underdense amorphous InGaZnO$_{4}$ of density 5.53 g/cm³, O atom (bonded to 1 Ga and 2 Zn; 2.97 Å from the defect) at an O vacancy holding two H (charge 0; as two H on metals; the missing O was bonded to 2 In and 2 Zn; nearest metals In at 2.0 Å, Zn at 2.2 Å, In at 2.3 Å, Zn at 2.5 Å and Zn at 3.5 Å)
functional: r²SCAN
remark: such values missed their lab check; a learned potential made the glass
¹⁷O quadrupolar coupling constant C_Q: 3.76 MHz
quadrupole asymmetry parameter η: 0.31